DFT results

W-for-In substitution in the near-interface region of an a-Al2O3/bixbyite In2O3(001) stack, 3.7 Å into the bixbyite In2O3 from interface 1
functional: HSE06
remark: one site in one model; shallow levels aren't counted
net charge of the most stable defect state at EF − EV = 0 in bixbyite In2O3: 3 e
stable charge state with the Fermi level at the conduction band minimum of bixbyite In2O3: 2 e